First-principles data

Task: estimate the DFT (PBEsol) result for N at the asymmetric 31° grain boundary (-5 -3 4)/(-3 2 1) in θ-CuAl2 (lowest arrangement found, 3.63 solute atoms per nm²) (remark: not checked against measurements; the solute changed the boundary's structure).
Answer: segregation energy from its most stable site in bulk CuAl2 (negative if bound) (mean per solute atom) -0.27 eV